Calculated properties

* ferroelectric Pca2_1 Hf0.5Zr0.5O2(001) film sandwiched between O-terminated RuO2(100) electrodes under short-circuit conditions, 8 cation planes thick, ordered alloy, rutile RuO2 strained to fit the film, abrupt single-domain model, polarization counted from cubic fluorite, with 1/2 O removed and 1/2 N added for each outermost cation at its top interface, polarized toward the top interface: LDA on r²SCAN+rVV10 geometries (remark: not checked against measurements; an electrode reconstructed; an energy is sensitive to spin; the film became distorted at an interface; the reference film became distorted at an interface; includes any change in the interface's reconstruction) energy change from the stoichiometric interface (relative to O2 and N2 at 0 K, uncorrected) 3.05 eV per O replaced
* rhombohedral lanthanum aluminate in R-3c, No. 167, Fe_Al, net spin 3 μB at charge +2 and 2 μB at charge +1: DFT-r2SCAN (remark: the spin is unsure; such values missed their lab check) full width at half maximum of the emission band at 0 K for electron capture at charge +2 0.47 eV
* 4H-silicon carbide in P63mc, No. 186, Mg_Si–F_i center, on the hexagonal site of Si, net spin 1 μB at charge -2 and 0 μB at charge -3: r²SCAN + one-dimensional multiphonon theory with HSE06 coupling (remark: one charge is never the lowest (negative U); the pair isn't bound at some charges; the carrier changes its orbital on the way; from an extrapolated curve; other routes probably dominate; such values missed their lab check badly, and real capture can be far faster) direct non-radiative multiphonon capture cross-section for holes at room temperature, defect initially in charge state -3 1.5e-18 cm²
* CH3CH2I* → CH3CHI* + H* on Rh(111) already carrying 3.0 × 10¹⁴ CH2CHCH2/cm², 1.01 nm² cell: RPBE//rev-vdW-DF2 (remark: the barrier may be too high, as the path starts above the reactants' lowest state; the reactant is unbound in this method, so this means little) forward barrier Ea,fwd, referenced to the adsorbed reactant 1.45 eV